DFT results

r²SCAN molecular dynamics run on pristine platinum (111) surface, one impact of a neutral 6.8 eV Xe atom, θi = 30° from the normal, impact parameters b1 = 0.92 Å and b2 = 1.86 Å (both top-layer Pt), Ts = 0 K, depth = 0 at the topmost host atom, negative above (remark: one trajectory, not a mean) finished: kinetic energy (KE) of the substrate atoms at a simulation time of 119.8 fs = 1.74 eV, kinetic energy (KE) of the substrate atoms at a simulation time of 161.8 fs = 1.84 eV, kinetic energy (KE) of the substrate atoms at a simulation time of 197.8 fs = 1.74 eV, kinetic energy (KE) of the substrate atoms at a simulation time of 233.8 fs = 1.23 eV, kinetic energy (KE) of the substrate atoms at a simulation time of 269.8 fs = 1.29 eV, kinetic energy (KE) of the substrate atoms at a simulation time of 305.8 fs = 1.63 eV
r²SCAN molecular dynamics run on dimerized Si(100) (2×1) with a single F chemisorbed on every dimer atom, one impact of a neutral 25 eV Ar atom, incident along the normal, aimed at a point 0.1 Å from the highest atom, which is F, on a line that passes 0.11 Å from F 1.5 Å above the top and 0.60 Å from Si at the top, slab at 0 K, depths below the host's highest atom, negative above it (remark: one trajectory, not a mean) finished: kinetic energy (KE) of the substrate atoms at a simulation time of 1.2 fs = 0.00 eV, kinetic energy (KE) of the substrate atoms at a simulation time of 7.1 fs = 0.00 eV, kinetic energy (KE) of the substrate atoms at a simulation time of 13.1 fs = 0.08 eV, kinetic energy (KE) of the substrate atoms at a simulation time of 19.9 fs = 3.78 eV, kinetic energy (KE) of the substrate atoms at a simulation time of 21.6 fs = 6.24 eV, kinetic energy (KE) of the substrate atoms at a simulation time of 47 fs = 18.62 eV